DFT results

Crystal	Symmetry	System	Method	Volume [Å³ per atom]
NaNi2InF8	C2/m	-	r2SCAN+U	13.0
zirconium monoboride	No. 187	spin-restricted	GGA-PBE	13.7
Ho2PtCu3Si4	P-4m2	-	r²SCAN	15.8
B8Se12S3I6	No. 188	-	r2SCAN+rVV10	29.7
Rb3VO3Se	No. 161	-	r2SCAN+rVV10	24.6
cesium uranate	No. 139	spin-restricted	r2SCAN+rVV10	20.2
LiCaAl(OH)6	P1	-	r2SCAN+rVV10	7.9
BaTeF8	I-4	-	r²SCAN	17.1
Y3Rh8B8	C222	-	GGA-PBE	14.9
SrFeScO4	R3m	-	r2SCAN+U	14.1
Ba2Co2O5	C2/c	-	r2SCAN+U	16.1
Al4TiO8	No. 12	-	HSE06	10.1